Within DFT (PBE), copper cadmium fluoride (CuCdF4) [No. 148] is found to have a formation energy of -1.80 eV/atom.
scandium beryllium silicide (ScBeSi) [No. 194] was studied in r2SCAN meta-GGA, where its density equals 3.01 g/cm³, its energy above competing phases equals -32 meV/atom, its cohesive energy equals 4.79 eV/atom and its states at Fermi level equals 0.41 per eV per atom.
chromium osmium oxide (CrOsO4) [No. 30] was studied in r2SCAN meta-GGA, where its density equals 8.30 g/cm³ and its cohesive energy equals 5.49 eV/atom.
Within r2SCAN meta-GGA, RhMoGeAs [No. 31] is found to have a density of 8.92 g/cm³, an energy above competing phases of 184 meV/atom, a cohesive energy of 4.70 eV/atom and a states at Fermi level of 0.40 per eV per atom.
ZnTe (zinc telluride) [No. 160] was studied in DFT (PBE), where its density equals 6.04 g/cm³, its energy above competing phases equals 307 meV/atom, its cohesive energy equals 1.92 eV/atom and its states at Fermi level equals 0.12 per eV per atom. When ZnTe (F-43m) is measured, the density is 5.6 g/cm³. When ZnTe (ZnS type, F-43m) is measured, the cohesive energy is 2.36 eV per atom (atomization enthalpy at 298 K, thermochemical cycle).
Within r2SCAN meta-GGA, neptunium cobalt boride (NpCoB4) [No. 65] is found to have a net magnetic moment of 0.00 μB/atom.
Within DFT (PBE), GdYIr3Ga intermetallic [No. 160] is found to have a volume of 18.3 Å³/atom.
lithium nickel fluoride (LiNi2F6) [No. 5] was studied in r2SCAN+U, where its formation energy equals -2.29 eV/atom.
SrIn2As2 [P63/mmc] was studied in HSE06 hybrid DFT, where its computed band gap equals 0.28 eV.
Mn3Ni4Sn intermetallic [No. 139] was studied in r2SCAN meta-GGA, where its largest atomic moment equals 3.89 μB, its magnetisation equals 1.61 T, its size of the spin polarisation at Fermi level equals 30 % and its lead of parallel spins over the best other order equals 25 meV per magnetic atom.
La2Au2InBi intermetallic [No. 26] was studied in DFT (PBE), where its density equals 9.96 g/cm³, its energy above competing phases equals 27 meV/atom, its cohesive energy equals 4.04 eV/atom and its states at Fermi level equals 0.123 per eV per atom.
Within r2SCAN meta-GGA, Li2CrH4 [Pbam] is found to have a largest atomic moment of 2.22 μB, a magnetisation of 0.66 T, a size of the spin polarisation at Fermi level of 36 % and a lead of parallel spins over the best other order of 15 meV per magnetic atom.